* clean (110) surface of molybdenum, reaction Mo(C6H6)2 → C12H11Mo* + H* (by C-H scission) at a full inhibitor layer of aniline (bound by aniline → C6H6N* + ½ H2; 2.6 per nm²), 1.54 nm² periodic slab, gas held at 10 Pa: transition-state theory on r2SCAN+rVV10 (remark: not checked against measurements; a structure isn't fully relaxed; an unconfirmed saddle; assumes that the H is carried off; the inhibitors move aside, over an unknown barrier; with estimated vibrations) lg(r_net / s⁻¹) per site, competing pathways excluded, T = 150 °C -15.4, lg(r_net / s⁻¹) per site, competing pathways excluded, T = 250 °C -12.6, lg(r_net / s⁻¹) per site, competing pathways excluded, T = 350 °C -10.7
* amorphous TiO2 with 4.1 OH per nm², reaction O-[C6H11]* + Hf(NMe2)4 → O-Hf(NMe2)3* + [C6H11]NMe2 (Hf(NMe2)4 = tetrakis(dimethylamido)hafnium) at a full inhibitor layer of 3-hexyne (bound by hexyne + H* → C6H11*; 2.7 per nm²), 1.46 nm² cell, gas at 10 Pa: transition-state theory on rev-vdW-DF2//r2SCAN+rVV10 (remark: not checked against measurements; one patch of a glass that a learned potential made; with estimated vibrations) lg(r_net / s⁻¹) per site, competing pathways excluded, T = 150 °C -12.8, lg(r_net / s⁻¹) per site, competing pathways excluded, T = 250 °C -11.6, lg(r_net / s⁻¹) per site, competing pathways excluded, T = 350 °C -10.8
* Ru(0001) surface with a full monolayer of hydrogen adsorbed at fcc sites, reaction MoCl5 → MoCl4* + Cl*, 1.01 nm² periodic slab, gas held at 10 Pa: transition-state theory on optB88-vdW//r2SCAN+rVV10 (remark: r2SCAN+rVV10 missed its lab check on sticking probabilities; another reaction may be faster; crowded by its periodic images; the adsorbed molecule is an ion; the product can fall back, so it assumes a further step that takes 1 s) lg(r_net / s⁻¹) per site, competing pathways excluded, T = 150 °C -4.3, lg(r_net / s⁻¹) per site, competing pathways excluded, T = 250 °C -5.9, lg(r_net / s⁻¹) per site, competing pathways excluded, T = 350 °C -7.0, lg(r_net / s⁻¹) per site, competing pathways excluded, T = 450 °C -7.8
* clean (110) surface of tungsten, reaction Mo(MeCp)(CO)2(NO) → O* + C8H7MoNO2* (Mo(MeCp)(CO)2(NO) = dicarbonyl(methylcyclopentadienyl)(nitrosyl)molybdenum) at a full inhibitor layer of aniline (bound by aniline → C6H6N* + ½ H2; 2.0 per nm²), 1.48 nm² periodic slab, gas held at 10 Pa: transition-state theory on r2SCAN+rVV10 (remark: not checked against measurements; an upper limit; with estimated vibrations) lg(r_net / s⁻¹) per site, competing pathways excluded, T = 150 °C 4.2, lg(r_net / s⁻¹) per site, competing pathways excluded, T = 250 °C 4.2, lg(r_net / s⁻¹) per site, competing pathways excluded, T = 350 °C 4.1
* amorphous Al2O3 with 7.2 OH per nm², reaction O-H* + Ru(EtCp)2 → O-Ru(EtCp)* + EtCpH (Ru(EtCp)2 = bis(ethylcyclopentadienyl)ruthenium) at a full inhibitor layer of acetic acid (bound by AcOH + OH* → C2H3O2* + H2O; 5.4 per nm²), 1.11 nm² cell, gas at 10 Pa: transition-state theory on HSE06-D3(BJ)//r2SCAN+rVV10 (remark: not checked against measurements; crowded by its periodic images; from a constrained structure, not a true saddle; one patch of a glass that a learned potential made; the final products' energy is unknown; the reference layer relaxed to a lower form; the slab has a lower form; with estimated vibrations) lg(r_net / s⁻¹) per site, competing pathways excluded, T = 150 °C -72.7, lg(r_net / s⁻¹) per site, competing pathways excluded, T = 250 °C -59.3, lg(r_net / s⁻¹) per site, competing pathways excluded, T = 350 °C -50.2
* amorphous WO3 with 4.1 OH per nm² (a model of tungsten's native oxide), reaction O-H* + HfCp(OMe)3 → O-Hf(C5H5)(OMe)2* + MeOH (HfCp(OMe)3 = (cyclopentadienyl)trimethoxohafnium), 1.46 nm² cell, gas at 10 Pa: transition-state theory on HSE06-D3(BJ)//r2SCAN+rVV10 (remark: r2SCAN+rVV10 missed its lab check on sticking probabilities; a structure isn't fully relaxed; an upper limit; no saddle was found; one patch of a glass that a learned potential made; the adsorbed molecule has a nearly broken bond) lg(r_net / s⁻¹) per site, competing pathways excluded, T = 150 °C 4.1, lg(r_net / s⁻¹) per site, competing pathways excluded, T = 250 °C 4.1, lg(r_net / s⁻¹) per site, competing pathways excluded, T = 350 °C 4.1, lg(r_net / s⁻¹) per site, competing pathways excluded, T = 450 °C 4.0
* amorphous SiO2 film surface with an areal OH density of 4.1/nm², reaction O-[C5H13O2Si]* + RuCp2 → O-Ru(C5H5)* + [C5H13O2Si]C5H5 (RuCp2 = bis(cyclopentadienyl)ruthenium) at a full inhibitor layer of trimethoxy(propyl)silane (bound by Si(nPr)(OMe)3 + H* → SiC5H13O2* + CH4O; 2.8 per nm²), less one molecule per cell,, 1.45 nm² periodic slab, gas held at 10 Pa: transition-state theory on r2SCAN+rVV10 (remark: not checked against measurements; a higher saddle may lie on the way; from a constrained structure, not a true saddle; one patch of a glass that a learned potential made; the separated products may be too high; the slab has a lower form; with estimated vibrations) lg(r_net / s⁻¹) per site, competing pathways excluded, T = 150 °C -37.7, lg(r_net / s⁻¹) per site, competing pathways excluded, T = 250 °C -30.6, lg(r_net / s⁻¹) per site, competing pathways excluded, T = 350 °C -25.8
* amorphous Ta2O5 with 4.7 OH per nm², reaction HfCp2Cl2 → HfC10H10Cl* + Cl* (HfCp2Cl2 = dichlorobis(cyclopentadienyl)hafnium), 1.27 nm² cell, gas at 10 Pa: transition-state theory on rev-vdW-DF2//r2SCAN+rVV10 (remark: this method missed its lab check on sticking probabilities; one patch of a glass that a learned potential made; other bonds change too; the product can fall back, so it assumes a further step that takes 1 s; the slab has a lower form; with estimated vibrations) lg(r_net / s⁻¹) per site, competing pathways excluded, T = 150 °C 0.3, lg(r_net / s⁻¹) per site, competing pathways excluded, T = 250 °C -2.4, lg(r_net / s⁻¹) per site, competing pathways excluded, T = 350 °C -4.4, lg(r_net / s⁻¹) per site, competing pathways excluded, T = 450 °C -5.8
* clean (111) surface of copper, reaction [C2H2N3]* + HfCl4 → Cl* + [C2H2N3]HfCl3* at a full inhibitor layer of 1,2,4-triazole (bound by triazole → C2H2N3* + ½ H2; 5.4 per nm²), 1.48 nm² periodic slab, gas held at 10 Pa: transition-state theory on optB88-vdW//r2SCAN+rVV10 (remark: not checked against measurements; from a constrained structure, not a true saddle; the product can fall back, so it assumes a further step that takes 1 s; the top may be a constrained point on the way into the layer; with estimated vibrations) lg(r_net / s⁻¹) per site, competing pathways excluded, T = 150 °C -7.4, lg(r_net / s⁻¹) per site, competing pathways excluded, T = 250 °C -5.9, lg(r_net / s⁻¹) per site, competing pathways excluded, T = 350 °C -4.9
* amorphous HfO2 film surface with an areal OH density of 6.7/nm², reaction O-H* + HfCpCl3 → O-HfCl3* + CpH (HfCpCl3 = trichloro(cyclopentadienyl)hafnium) at a full inhibitor layer of bis(dimethylamino)dimethylsilane (bound by SiMe2(NMe2)2 + H* → SiC4H12N* + C2H7N; 1.7 per nm²), less one molecule per cell,, 1.19 nm² periodic slab, gas held at 10 Pa: transition-state theory on HSE06-D3(BJ)//r2SCAN+rVV10 (remark: not checked against measurements; a higher saddle may lie on the way; an unconfirmed saddle; includes a rearrangement of the surface; one patch of a glass that a learned potential made; other bonds change too; with estimated vibrations) lg(r_net / s⁻¹) per site, competing pathways excluded, T = 150 °C 4.1, lg(r_net / s⁻¹) per site, competing pathways excluded, T = 250 °C 4.1, lg(r_net / s⁻¹) per site, competing pathways excluded, T = 350 °C 4.0
* hydroxylated monoclinic ZrO2(-111) with 4.5 bridging OH nm⁻², reaction O-H* + Ru(tmm)(CO)3 → O-Ru(CO)3(tmm·H)* (Ru(tmm)(CO)3 = tricarbonyl(trimethylenemethane)ruthenium) at a full inhibitor layer of butanethiol (bound by BuSH + OH* → C4H9S* + H2O; 3.0 per nm²), 1.33 nm² periodic slab, gas held at 10 Pa: transition-state theory on optB88-vdW//r2SCAN+rVV10 (remark: not checked against measurements; other bonds change too; the product can fall back, so it assumes a further step that takes 1 s; with estimated vibrations) lg(r_net / s⁻¹) per site, competing pathways excluded, T = 150 °C -11.4, lg(r_net / s⁻¹) per site, competing pathways excluded, T = 250 °C -11.8, lg(r_net / s⁻¹) per site, competing pathways excluded, T = 350 °C -12.1
* amorphous InGaZnO4 film surface with an areal OH density of 6.9/nm², reaction O-H* + HfCl4 → O-HfCl3* + HCl at a full inhibitor layer of (dimethylamino)trimethylsilane (bound by SiMe3(NMe2) + H* → SiC3H9* + C2H7N; 3.4 per nm²), 1.16 nm² periodic slab, gas held at 10 Pa: transition-state theory on ωB97M-V//r2SCAN+rVV10 (remark: not checked against measurements; a product has no bond to the surface, and might desorb; a surface atom is drawn up, over an unknown barrier; from a constrained structure, not a true saddle; one patch of a glass that a learned potential made; the slab has a lower form; the true top may be higher; with estimated vibrations) lg(r_net / s⁻¹) per site, competing pathways excluded, T = 150 °C -16.0, lg(r_net / s⁻¹) per site, competing pathways excluded, T = 250 °C -13.3, lg(r_net / s⁻¹) per site, competing pathways excluded, T = 350 °C -11.5
* Si(100)-2×1 fully covered by H–Si–Si–OH dimers with the same orientation along the row, reaction O-[C3H9Si]* + MoO2Cl2 → O-MoOCl2(O[C3H9Si])* at a full inhibitor layer of (dimethylamino)trimethylsilane (bound by SiMe3(NMe2) + H* → SiC3H9* + C2H7N; 3.4 per nm²), less one molecule per cell,, 1.18 nm² periodic slab, gas held at 10 Pa: transition-state theory on optB88-vdW//r2SCAN+rVV10 (remark: not checked against measurements; the product can fall back, so it assumes a further step that takes 1 s; with estimated vibrations) lg(r_net / s⁻¹) per site, competing pathways excluded, T = 250 °C -7.3, lg(r_net / s⁻¹) per site, competing pathways excluded, T = 400 °C -8.4, lg(r_net / s⁻¹) per site, competing pathways excluded, T = 550 °C -9.4
* clean (0001) surface of cobalt, reaction CoCp2 → C10H9Co* + H* (by C-H scission; CoCp2 = bis(cyclopentadienyl)cobalt) at a full inhibitor layer of acetylacetone (enol) (bound by Hacac → C5H7O2* + ½ H2; 2.7 per nm²), less one molecule per cell,, 1.47 nm² periodic slab, gas held at 10 Pa: transition-state theory on r2SCAN+rVV10 (remark: not checked against measurements; assumes that the H is carried off; its electronic state is in doubt; with estimated vibrations) lg(r_net / s⁻¹) per site, competing pathways excluded, T = 150 °C 4.1, lg(r_net / s⁻¹) per site, competing pathways excluded, T = 250 °C 3.5, lg(r_net / s⁻¹) per site, competing pathways excluded, T = 350 °C 2.8
* clean TiN(100), reaction RuO4 → RuO3* + O* at a full inhibitor layer of ethanol (bound by EtOH → C2H5O* + ½ H2; 6.7 per nm²), 1.78 nm² periodic slab, gas held at 10 Pa: transition-state theory on rev-vdW-DF2//r2SCAN+rVV10 (remark: not checked against measurements; a higher saddle may lie on the way; a surface atom is drawn up, over an unknown barrier; from a constrained structure, not a true saddle; its electronic state is in doubt; the adsorbed precursor is ionized, so this holds only at about one per cell; with estimated vibrations) lg(r_net / s⁻¹) per site, competing pathways excluded, T = 150 °C 4.3, lg(r_net / s⁻¹) per site, competing pathways excluded, T = 250 °C 4.3, lg(r_net / s⁻¹) per site, competing pathways excluded, T = 350 °C 4.2
* Cu2O(100) with 5.6 bridging OH per nm² (a model of copper's native oxide), reaction O-H* + MoCl5 → O-MoCl4* + HCl at a full inhibitor layer of ethanol (bound by EtOH + OH* → C2H5O* + H2O; 5.6 per nm²), less one molecule per cell,, 1.43 nm² cell, gas at 10 Pa: transition-state theory on r2SCAN+rVV10 (remark: not checked against measurements; an unconfirmed saddle; the separated products may be too high; with estimated vibrations) lg(r_net / s⁻¹) per site, competing pathways excluded, T = 250 °C 3.9, lg(r_net / s⁻¹) per site, competing pathways excluded, T = 400 °C 4.1, lg(r_net / s⁻¹) per site, competing pathways excluded, T = 550 °C 4.0
* model Ru native oxide: disordered RuO2 overlayer on Ru(0001), 3.8 OH per nm², reaction Ru(tmm)(CO)3 → Ru(CO)3* + tmm* (Ru(tmm)(CO)3 = tricarbonyl(trimethylenemethane)ruthenium), 1.57 nm² periodic slab, gas held at 10 Pa: transition-state theory on optB88-vdW//r2SCAN+rVV10 (remark: r2SCAN+rVV10 missed its lab check on sticking probabilities; includes a change of the surface's moments; its electronic state is in doubt; one patch of a glass that a learned potential made; the adsorbed molecule has a nearly broken bond; the product can fall back, so it assumes a further step that takes 1 s; with estimated vibrations) lg(r_net / s⁻¹) per site, competing pathways excluded, T = 150 °C -11.5, lg(r_net / s⁻¹) per site, competing pathways excluded, T = 250 °C -11.0, lg(r_net / s⁻¹) per site, competing pathways excluded, T = 350 °C -11.5, lg(r_net / s⁻¹) per site, competing pathways excluded, T = 450 °C -11.8
* a-Si3N4 with 4.3 NH2/nm² and 4.3 NH/nm², reaction N-H* + HfCp2Cl2 → N-Hf(C5H5)2Cl* + HCl (HfCp2Cl2 = dichlorobis(cyclopentadienyl)hafnium), 1.16 nm² periodic slab, gas held at 10 Pa: transition-state theory on optB88-vdW//r2SCAN+rVV10 (remark: r2SCAN+rVV10 missed its lab check on sticking probabilities; its edge-sharing tetrahedra may be unusually reactive; one patch of a glass that a learned potential made; the adsorbed and transition states count from slightly different forms of the surface; the adsorbed by-product has given its proton to another atom; the slab has a lower form) lg(r_net / s⁻¹) per site, competing pathways excluded, T = 150 °C -1.9, lg(r_net / s⁻¹) per site, competing pathways excluded, T = 250 °C -1.6, lg(r_net / s⁻¹) per site, competing pathways excluded, T = 350 °C -1.5, lg(r_net / s⁻¹) per site, competing pathways excluded, T = 450 °C -1.6
* Ge(100) (2×1) reconstructed surface with every dimer atom capped by one H, reaction Ge-H* + SiH4 → Ge-SiH3* + H2, 1.28 nm² periodic slab, gas held at 10 Pa: transition-state theory on rev-vdW-DF2//r2SCAN+rVV10 (remark: this method missed its lab check on sticking probabilities; other bonds change too) lg(r_net / s⁻¹) per site, competing pathways excluded, T = 150 °C -14.5, lg(r_net / s⁻¹) per site, competing pathways excluded, T = 250 °C -11.3, lg(r_net / s⁻¹) per site, competing pathways excluded, T = 350 °C -9.1, lg(r_net / s⁻¹) per site, competing pathways excluded, T = 450 °C -7.4
* bare Ir(111), reaction Ru(tmm)(CO)3 → Ru(tmm)(CO)2* + CO* (Ru(tmm)(CO)3 = tricarbonyl(trimethylenemethane)ruthenium), 1.02 nm² cell, gas at 10 Pa: transition-state theory on rev-vdW-DF2//r2SCAN+rVV10 (remark: this method missed its lab check on sticking probabilities; the adsorbed molecule has a nearly broken bond) lg(r_net / s⁻¹) per site, competing pathways excluded, T = 150 °C 4.2, lg(r_net / s⁻¹) per site, competing pathways excluded, T = 250 °C 4.2, lg(r_net / s⁻¹) per site, competing pathways excluded, T = 350 °C 4.0, lg(r_net / s⁻¹) per site, competing pathways excluded, T = 450 °C 3.8